DFT results

Within r²SCAN, the neutral point defect V_C (3-fold site) in CoC4N2H8O4 (space group C2/m) (38-atom supercell) is found to have a calculated widest gap near the Fermi level of 1.514 eV and a calculated gap between filled and empty levels of 1.514 eV.
Mg2Au2Ag (space group P4/mbm) was studied in HISS, where its calculated band gap equals 0.00 eV.
Within rVV10, Sn substituting for Sb (3-fold site) in Sb2AsSe2 (space group C2/m) (1 in 12) is found to have a density of states within about 0.4 eV of the Fermi level of 0.212 states/eV per atom.
Within GGA-PBEsol, the (100) facet of BeCdSn2As4 (beryllium cadmium tin arsenide) (space group I-4) (14.5-Å-thick slab) is found to have a surface energy of 0.75 J/m2.
Within r²SCAN, the neutral point defect B_i in Sc4CN (space group C2/m) (36-atom supercell) is found to have a largest shift of a host atom of 0.073 Å.
A sheet of PoHgSe2 (space group C2/m) (3 layers) was studied in revTPSS, where its electron affinity equals 4.27 eV.
Within r²SCAN, the point defect Cr_Mo (site 4 of 5) in W-Mo compound W3Mo5 (space group Pmm2) (5% Cr-doped) is found to have a lattice constant a of 3.148 Å, a lattice constant b of 4.457 Å, a lattice constant c of 8.909 Å, a mean distance from the doped site to its 8 nearest neighbours of 2.703 Å and a change in volume per atom of -0.712 %.
Within r²SCAN, the point defect Pt_Ni in NiRb2Br4Cl2 (space group I4/mmm) (1 out of 4) is found to have a lattice constant a of 7.201 Å, a lattice constant c of 10.33 Å, a mean distance from the doped site to its 6 nearest neighbours of 2.437 Å and a change in volume per atom of 1.481 %.
Within HSE, the neutral point defect H_i in La-Au-Zn-Ga compound La2Au3ZnGa4 (space group P-4m2) (30-atom supercell, elemental reference states) (remark: doubtful: it includes the strain energy of another functional's geometry) is found to have a formation energy of 0.00 eV.
Within HSE, the (11-20) facet of Cr-Ir-Pd compound CrIr2Pd (space group R-3m) (5.4-Å-thick slab) is found to have a work function of 5.13 eV.
Within HSE, the (100) surface of WRh2Cu (space group I4/mmm) (5.8 Å film) is found to have a calculated band gap of 0.00 eV.
Within GGA-PBEsol, the (110) surface of Ag5Te2Se (space group C2/c) (8.7 Å film) is found to have a surface energy of 0.17 J/m2.